DFT results

InCr(BO3)2 in R-3 by r2SCAN+U → vibrational free energy (50 K) 102 meV/atom, vibrational free energy (100 K) 102 meV/atom, vibrational free energy (200 K) 97 meV/atom, vibrational free energy (298 K) 86 meV/atom, vibrational free energy (600 K) 24 meV/atom, vibrational free energy (1000 K) -109 meV/atom
rock-salt ScN by DFT-r2SCAN → vibrational free energy (50 K) 71 meV/atom, vibrational free energy (100 K) 70 meV/atom, vibrational free energy (200 K) 65 meV/atom, vibrational free energy (298 K) 53 meV/atom, vibrational free energy (600 K) -19 meV/atom, vibrational free energy (1000 K) -171 meV/atom
FeCuSb in P4/nmm by DFT-r2SCAN → vibrational free energy (50 K) 27 meV/atom, vibrational free energy (100 K) 22 meV/atom, vibrational free energy (200 K) 2 meV/atom, vibrational free energy (298 K) -31 meV/atom, vibrational free energy (600 K) -173 meV/atom, vibrational free energy (1000 K) -421 meV/atom
Mg3N2 in Ia-3 by DFT-r2SCAN → vibrational free energy (50 K) 73 meV/atom, vibrational free energy (100 K) 73 meV/atom, vibrational free energy (200 K) 68 meV/atom, vibrational free energy (298 K) 56 meV/atom, vibrational free energy (600 K) -14 meV/atom, vibrational free energy (1000 K) -162 meV/atom
Y3(BO3)S3 in P-1, No. 2 by DFT-r2SCAN → vibrational free energy (50 K) 66 meV/atom, vibrational free energy (100 K) 64 meV/atom, vibrational free energy (200 K) 53 meV/atom, vibrational free energy (298 K) 33 meV/atom, vibrational free energy (600 K) -63 meV/atom, vibrational free energy (1000 K) -245 meV/atom
potassium iron molybdenum oxide KFeMo2O8 in C2/c, No. 15 by r2SCAN+U → vibrational free energy (50 K) 67 meV/atom, vibrational free energy (100 K) 64 meV/atom, vibrational free energy (200 K) 51 meV/atom, vibrational free energy (298 K) 31 meV/atom, vibrational free energy (600 K) -69 meV/atom, vibrational free energy (1000 K) -255 meV/atom
Li(O2)4 in R-3m, No. 166 by r2SCAN+rVV10 → vibrational free energy (50 K) 69 meV/atom, vibrational free energy (100 K) 66 meV/atom, vibrational free energy (200 K) 51 meV/atom, vibrational free energy (298 K) 28 meV/atom, vibrational free energy (600 K) -80 meV/atom, vibrational free energy (1000 K) -278 meV/atom
tin selenide SnSe2 in R-3m, No. 166 by r2SCAN+rVV10 → vibrational free energy (50 K) 25 meV/atom, vibrational free energy (100 K) 19 meV/atom, vibrational free energy (200 K) -4 meV/atom, vibrational free energy (298 K) -39 meV/atom, vibrational free energy (600 K) -189 meV/atom, vibrational free energy (1000 K) -447 meV/atom
G-phase Nb6Co16Si7 by DFT-r2SCAN → vibrational free energy (50 K) 46 meV/atom, vibrational free energy (100 K) 45 meV/atom, vibrational free energy (200 K) 34 meV/atom, vibrational free energy (298 K) 14 meV/atom, vibrational free energy (600 K) -89 meV/atom, vibrational free energy (1000 K) -283 meV/atom
Nd2MoO6 in I41/acd by DFT-r2SCAN → vibrational free energy (50 K) 64 meV/atom, vibrational free energy (100 K) 62 meV/atom, vibrational free energy (200 K) 51 meV/atom, vibrational free energy (298 K) 32 meV/atom, vibrational free energy (600 K) -62 meV/atom, vibrational free energy (1000 K) -242 meV/atom
copper gold fluoride CuAuF5 in C2/c, No. 15 by r2SCAN+rVV10 → vibrational free energy (50 K) 52 meV/atom, vibrational free energy (100 K) 48 meV/atom, vibrational free energy (200 K) 34 meV/atom, vibrational free energy (298 K) 10 meV/atom, vibrational free energy (600 K) -99 meV/atom, vibrational free energy (1000 K) -302 meV/atom
CaFe2PN in Cmcm by DFT-r2SCAN → vibrational free energy (50 K) 55 meV/atom, vibrational free energy (100 K) 54 meV/atom, vibrational free energy (200 K) 44 meV/atom, vibrational free energy (298 K) 26 meV/atom, vibrational free energy (600 K) -67 meV/atom, vibrational free energy (1000 K) -249 meV/atom
CsKNi(CN)4 in C2/c, No. 15 by DFT-r2SCAN → vibrational free energy (50 K) 87 meV/atom, vibrational free energy (100 K) 83 meV/atom, vibrational free energy (200 K) 66 meV/atom, vibrational free energy (298 K) 41 meV/atom, vibrational free energy (600 K) -72 meV/atom, vibrational free energy (1000 K) -272 meV/atom
copper magnesium oxide CuMg2O3 in C2/m, No. 12 by DFT-r2SCAN → vibrational free energy (50 K) 67 meV/atom, vibrational free energy (100 K) 66 meV/atom, vibrational free energy (200 K) 59 meV/atom, vibrational free energy (298 K) 46 meV/atom, vibrational free energy (600 K) -32 meV/atom, vibrational free energy (1000 K) -191 meV/atom
copper cadmium titanium oxide Cu3CdTi4O12 in Im-3, No. 204 by DFT-r2SCAN → vibrational free energy (50 K) 64 meV/atom, vibrational free energy (100 K) 63 meV/atom, vibrational free energy (200 K) 54 meV/atom, vibrational free energy (298 K) 37 meV/atom, vibrational free energy (600 K) -49 meV/atom, vibrational free energy (1000 K) -220 meV/atom
Ag3SeO3F3 in R3, No. 146 by DFT-r2SCAN → vibrational free energy (50 K) 43 meV/atom, vibrational free energy (100 K) 38 meV/atom, vibrational free energy (200 K) 18 meV/atom, vibrational free energy (298 K) -11 meV/atom, vibrational free energy (600 K) -142 meV/atom, vibrational free energy (1000 K) -372 meV/atom
FeTi2O2(PO4)2 in P21/c, No. 14 by r2SCAN+U → vibrational free energy (50 K) 88 meV/atom, vibrational free energy (100 K) 87 meV/atom, vibrational free energy (200 K) 80 meV/atom, vibrational free energy (298 K) 67 meV/atom, vibrational free energy (600 K) -6 meV/atom, vibrational free energy (1000 K) -154 meV/atom
calcium ruthenium oxide Ca2Ru2O7 in Ima2, No. 46 by DFT-r2SCAN → vibrational free energy (50 K) 64 meV/atom, vibrational free energy (100 K) 63 meV/atom, vibrational free energy (200 K) 54 meV/atom, vibrational free energy (298 K) 37 meV/atom, vibrational free energy (600 K) -50 meV/atom, vibrational free energy (1000 K) -222 meV/atom
gadolinium indium oxide GdInO3 in Pnma, No. 62 by DFT-r2SCAN → vibrational free energy (50 K) 55 meV/atom, vibrational free energy (100 K) 52 meV/atom, vibrational free energy (200 K) 40 meV/atom, vibrational free energy (298 K) 20 meV/atom, vibrational free energy (600 K) -81 meV/atom, vibrational free energy (1000 K) -272 meV/atom
C12H10Li2O6 in C2/c, No. 15 by r2SCAN+rVV10 → vibrational free energy (50 K) 191 meV/atom, vibrational free energy (100 K) 190 meV/atom, vibrational free energy (200 K) 185 meV/atom, vibrational free energy (298 K) 176 meV/atom, vibrational free energy (600 K) 127 meV/atom, vibrational free energy (1000 K) 23 meV/atom
aluminum telluride AlTe in C2/m, No. 12 by r2SCAN+rVV10 → vibrational free energy (50 K) 33 meV/atom, vibrational free energy (100 K) 28 meV/atom, vibrational free energy (200 K) 6 meV/atom, vibrational free energy (298 K) -26 meV/atom, vibrational free energy (600 K) -165 meV/atom, vibrational free energy (1000 K) -409 meV/atom
NiB2S4O16 in C2/c by r2SCAN+U → vibrational free energy (50 K) 109 meV/atom, vibrational free energy (100 K) 107 meV/atom, vibrational free energy (200 K) 101 meV/atom, vibrational free energy (298 K) 89 meV/atom, vibrational free energy (600 K) 23 meV/atom, vibrational free energy (1000 K) -111 meV/atom
hafnium nickel silicide HfNiSi in Pnma, No. 62 by DFT-r2SCAN → vibrational free energy (50 K) 42 meV/atom, vibrational free energy (100 K) 39 meV/atom, vibrational free energy (200 K) 25 meV/atom, vibrational free energy (298 K) 2 meV/atom, vibrational free energy (600 K) -112 meV/atom, vibrational free energy (1000 K) -322 meV/atom
SrAg2GeS4 in I222 by DFT-r2SCAN → vibrational free energy (50 K) 31 meV/atom, vibrational free energy (100 K) 25 meV/atom, vibrational free energy (200 K) 2 meV/atom, vibrational free energy (298 K) -32 meV/atom, vibrational free energy (600 K) -178 meV/atom, vibrational free energy (1000 K) -430 meV/atom